{"formula": "slab of Pca2_1 Hf0.5Zr0.5O2(001) in contact on both sides with the Si face of short-circuited CoSi2(001) electrodes", "case": "8 cation planes thick, ordered alloy, fluorite-type CoSi2 strained to fit the film, abrupt single-domain model, polarization counted from cubic fluorite, with 1/2 O removed and 1/2 N added for each outermost cation at its top interface, polarized toward the top interface, planes counted from the interface that the polarization points away from", "xc": "r²SCAN+rVV10", "remark": "not checked against measurements; the electrode is strained by up to 5.1%", "layer-averaged cation Bader charge (cation layer 1) [e]": 2.59, "layer-averaged cation Bader charge (cation layer 2) [e]": 2.67, "layer-averaged cation Bader charge (cation layer 3) [e]": 2.67, "layer-averaged cation Bader charge (cation layer 4) [e]": 2.67, "layer-averaged cation Bader charge (cation layer 5) [e]": 2.67, "layer-averaged cation Bader charge (cation layer 6) [e]": 2.67}
{"formula": "short-circuited Pt(111)/Hf0.5Zr0.5O2(111)/Pt(111) capacitor with the film in the ferroelectric Pca2_1 phase", "case": "6 cation planes thick, ordered alloy, fcc Pt strained to fit the film, abrupt single-domain model, polarization counted from cubic fluorite, with 1/2 O added and 1/2 H added for each outermost cation at its top interface, polarized toward the top interface, planes counted from the interface that the polarization points away from", "xc": "r²SCAN+rVV10", "remark": "not checked against measurements; an electrode reconstructed", "layer-averaged cation Bader charge (cation layer 1) [e]": 2.63, "layer-averaged cation Bader charge (cation layer 2) [e]": 2.67, "layer-averaged cation Bader charge (cation layer 3) [e]": 2.67, "layer-averaged cation Bader charge (cation layer 4) [e]": 2.67, "layer-averaged cation Bader charge (cation layer 5) [e]": 2.67, "layer-averaged cation Bader charge (cation layer 6) [e]": 2.64}
{"formula": "MFM capacitor at V = 0 (film: Pca21 ZrO2 (001), both electrodes: W (110))", "case": "8 cation planes thick, bcc W strained to fit the film, abrupt single-domain model, polarization counted from cubic fluorite, with 1 O removed for each outermost cation at its top interface, polarized away from the top interface, planes counted from the interface that the polarization points away from", "xc": "r²SCAN+rVV10", "remark": "not checked against measurements", "layer-averaged cation Bader charge (cation layer 1) [e]": 2.17, "layer-averaged cation Bader charge (cation layer 2) [e]": 2.67, "layer-averaged cation Bader charge (cation layer 3) [e]": 2.68, "layer-averaged cation Bader charge (cation layer 4) [e]": 2.68, "layer-averaged cation Bader charge (cation layer 5) [e]": 2.68, "layer-averaged cation Bader charge (cation layer 6) [e]": 2.68}
{"formula": "a shorted capacitor of wurtzite Zn0.67Mg0.33O (0001) between W(110) electrodes", "case": "8 cation planes thick, ordered alloy with zigzag chains of the rarer cation, bcc W strained to fit the film, single domain, planes counted from the interface that the polarization points away from", "xc": "r²SCAN+rVV10", "remark": "not checked against measurements; the electrode is strained by up to 5.7%; an interface reacted", "layer-averaged cation Bader charge (cation layer 1) [e]": 1.15, "layer-averaged cation Bader charge (cation layer 2) [e]": 1.39, "layer-averaged cation Bader charge (cation layer 3) [e]": 1.40, "layer-averaged cation Bader charge (cation layer 4) [e]": 1.40, "layer-averaged cation Bader charge (cation layer 5) [e]": 1.40, "layer-averaged cation Bader charge (cation layer 6) [e]": 1.40}
{"formula": "a shorted capacitor of polar (Pca21) Hf0.5Zr0.5O2 (001) on Ti-ended TiN(111) and under Ta(110)", "case": "8 cation planes thick, ordered alloy, rock-salt TiN and bcc Ta strained to fit the film, abrupt single-domain model, polarization counted from cubic fluorite, polarized toward the top interface, planes counted from the interface that the polarization points away from", "xc": "r²SCAN+rVV10", "remark": "not checked against measurements", "layer-averaged cation Bader charge (cation layer 1) [e]": 2.23, "layer-averaged cation Bader charge (cation layer 2) [e]": 2.66, "layer-averaged cation Bader charge (cation layer 3) [e]": 2.67, "layer-averaged cation Bader charge (cation layer 4) [e]": 2.67, "layer-averaged cation Bader charge (cation layer 5) [e]": 2.67, "layer-averaged cation Bader charge (cation layer 6) [e]": 2.67}